[PBEsol+D3(BJ)] AgBO2 (C2/m, monoclinic), Zn incorporated on the B sublattice, 1 in 8 (remark: doubtful: it includes the strain energy of another functional's geometry): substitution energy = 4.91 eV
[LDA] In4S3Se2Te (Cm, No. 8), selenium-site arsenic (As_Se) (site 1 of 2), 1 in 6 (remark: doubtful: it includes the strain energy of another functional's geometry): substitution energy = 1.44 eV
[vdW-DF-C09] Ba5Bi2O2 (P4/mmm, No. 123), bismuth-site tin (Sn_Bi) (12-fold site), 1 in 8 (remark: doubtful: it includes the strain energy of another functional's geometry): substitution energy = 1.25 eV
[r2SCAN] Ni7Au2 (P-31m, No. 162), nickel-site copper (Cu_Ni) (next to 6 Au and 6 Ni), 1 in 21: substitution energy = -0.16 eV